Calculated properties

formula  symmetry  case  theory  remark  result  measured
RuRhGa2  Fm-3m, #225  neutral ruthenium vacancy (VRu), 32-atom cell  PBEsol  -  average outward breathing displacement of the defect's nearest neighbours -0.033 Å; maximum host-atom displacement Δr_max 0.033 Å  -
TiSnPtSe6  P3m1  -  PBE+D3(BJ)  -  lattice parameter a 3.712 Å; cell length c 16.77 Å  -
2H-WTe2  P63/mmc  sheet, 3 layers  rev-vdW-DF2  -  E_vac − E_CBM 3.92 eV  -
Ti4VCN4  Immm, #71  (001) surface, 22.3 Å film  PBE  -  average DOS within approximately ±0.2 eV of the Fermi level 0.442 states/eV per atom  -
RuFe  Pm-3m, #221  -  PBEsol  -  net spin moment 1.49 μ_B/atom  -
MoN  P63/mmc  -  PBEsol  doubtful: it includes the strain energy of another functional's geometry  E_f -0.83 eV/atom  MoN (phase not stated): formation enthalpy -17 kcal/mol, or -0.369 eV/atom
AlGa5As6  Cm, #8  -  PBE  -  electron effective mass 0.03 m_0  -
BC8  -  two-dimensional structure, close pair  PBE  doubtful  total spin magnetic moment of the cell 0.222 μ_B; maximum atom-resolved spin moment 0.020 μ_B  -
KO4Cl  Pnma, #62  (001) surface, 3.7 Å film  PBE  -  surface energy σ 0.10 J m-2  -
In4Se3S  -  two-dimensional structure  r²SCAN  -  theoretical widest DOS gap near the Fermi level E_F 2.242 eV; theoretical energy gap between occupied and unoccupied states 2.242 eV  -
FeB  -  (001) film, about 8 Å thick, with Mn for the outermost Fe  revPBE  -  net spin moment 0.91 μ_B/atom  -
baddeleyite-type TaNO  -  (010) surface, 10.1 Å film  PET-OMAD-S (machine-learned potential)  -  surface energy σ 3.16 J m-2  -
Fe2Co2Ni  C2/m  -  PBE  -  net spin moment 1.83 μ_B/atom  -
Hf2Ti2CN3  R-3m  (11-20) surface, 7.8 Å film  PBE  -  vacuum work function 3.35 eV  -
CoNiAl2  P4/mmm, #123  (110) surface, 6.0 Å film  PBEsol  -  average DOS within approximately ±0.2 eV of the Fermi level 0.668 states/eV per atom  -
ε-TiH2  I4/mmm  under +1.6% of biaxial strain in the (001) plane  AM05  doubtful: the average over energy may be far from the value at the Fermi level itself, and can even change the other way  average DOS within approximately ±0.4 eV of the Fermi level 0.344 states/eV per atom  -